When a C atom (in C8H25N4Ti; bonded to 3 H and N; one of 8 alike) of reacted Ti(NMe2)4 (turned into C8H25N4Ti (with H from the slab, on O)) on (001)-oriented anatase TiO2 after surface hydroxylation (4.7 × 10¹⁴ terminal OH groups/cm²) (adsorbed at a surface density of 0.78 × 10¹⁴ per cm²) is calculated with r²SCAN on r²SCAN+rVV10 geometries (remark: the real surface's full reconstruction is left out; other products may be lower), the initial-state Bader charge of C (no core hole) is 0.33 e, the net Bader charge of the core-ionized carbon atom, core-hole charge included is -0.75 e, the Bader electrons gained by the adsorbate upon core-hole creation (overestimates the charge transfer) is 0.08 and the initial-state C 1s CLS range over like atoms (max − min) is 0.68 eV. When the reaction Ru(acac)2(CO)2* + H* → Ru(acac)(CO)2* + Hacac* on Al/Ru-terminated RuAl(110) (Hacac: acetylacetone (enol), acac: acetylacetonate) is calculated with harmonic transition-state theory on RPBE//rev-vdW-DF2 (remark: the saddle is only one stage's, and another may be higher; DFT didn't follow the whole path), the log10 of the forward reaction rate per site in s⁻¹ at unit coverages and 200 °C is -6.3, the log10 of the forward reaction rate per site in s⁻¹ at unit coverages and 300 °C is -2.6, the log10 of the forward reaction rate per site in s⁻¹ at unit coverages and 400 °C is 0.0 and the log10 of the reverse reaction rate per site in s⁻¹ at unit coverages and 300 °C is -7.4.